Simulation summary

crystal & space group & case & method & result \\
\hline
Ni$_6$Au$_2$NS & #166 & - & DFT (r2SCAN) & CIELAB lightness L* 70; colour parameter a* 1; b* value 2; C*$_{ab}$ 2 \\
TmNiAl2 & Cmcm & - & DFT (r2SCAN) & imaginary dielectric function ε$_2$ (interband only) at 0.5 eV 38; imaginary dielectric function ε$_2$ (interband only) at 0.75 eV 28; imaginary dielectric function ε$_2$ (interband only) at 1 eV 17; imaginary dielectric function ε$_2$ (interband only) at 1.25 eV 26; imaginary dielectric function ε$_2$ (interband only) at 1.5 eV 33; imaginary dielectric function ε$_2$ (interband only) at 2 eV 20 \\
C$_{12}$H$_{18}$O$_2$ & #2 & - & r2SCAN+rVV10 & ⟨q$_{Bader}$⟩(C) 0.17 e; ⟨q$_{Bader}$⟩(H) 0.02 e; ⟨q$_{Bader}$⟩(O) -1.21 e \\
Rb$_2$TlPaTe$_4$ & #10 & - & hybrid DFT (HSE06) & theoretical lowest direct bandgap 1.46 eV; theoretical band gap with SOC 0.98 eV; theoretical minimum vertical band gap in the presence of SOC 1.26 eV \\
CsLiTlSb & #160 & antimony-121 Mössbauer spectra & r2SCAN+rVV10 & isomer shift (IS) at the Sb site relative to InSb 0.42 mm/s; Sb Mössbauer quadrupole coupling constant e²qQ -1.61 mm/s; V$_{zz}$(Sb) 3.67 ×10²¹ V/m²; η of the EFG at Sb 0.00 \\
C7H5NO3S & P21/c & - & r2SCAN + SOC & valence-band spin splitting 0.00 meV; spin-splitting parameter α of the valence band 0.00 eV Å; conduction band spin-splitting energy 0.00 meV; spin-splitting parameter α of the conduction band 0.00 eV Å \\
LaZn$_3$Ti$_4$O$_{12}$ & #204 & - & r2SCAN+U & site-projected magnetic moment of Ti 0.20 μB \\
BaRhBN & P4/nmm & - & DFT (r2SCAN) & minimum B–N interatomic distance 1.38 Å; minimum Rh–B interatomic distance 2.30 Å; minimum Ba–N interatomic distance 2.78 Å \\
Zr6Ni16Ge7 & Fm-3m & - & DFT (r2SCAN) & V$_{zz}$(Zr) 4.51 ×10²¹ V/m²; η of the EFG at Zr 0.00; magnitude of the Zr quadrupole coupling constant 19.2 MHz; highest nuclear quadrupole resonance frequency of zirconium 5.76 MHz \\
BaAl$_2$Br$_8$ & #13 & - & r2SCAN+rVV10 & V$_{zz}$(Ba) 4.02 ×10²¹ V/m²; η of the EFG at Ba 0.69; magnitude of the Ba quadrupole coupling constant 22.9 MHz; highest nuclear quadrupole resonance frequency of barium 12.3 MHz; V$_{zz}$(Al) -0.26 ×10²¹ V/m²; η of the EFG at Al 0.54 \\
PuTa$_4$S$_8$ & #12 & - & DFT (r2SCAN) & total magnetic moment per atom 0.00 μB/atom \\
NbOsB & #55 & - & DFT (r2SCAN) & plasma energy ħω_p 2.79 eV; √⟨v_F²⟩ 3.33 ×10⁵ m/s; product of electrical resistivity ρ and carrier mean free path λ 21.9 ×10⁻¹⁶ Ω m²; plasma frequency along the direction where it is lowest 1.66 eV; maximum plasma energy ħω_p 3.87 eV; product of bulk resistivity and mean free path (ρ$_{0λ}$) along the optimal axis 11.4 ×10⁻¹⁶ Ω m² \\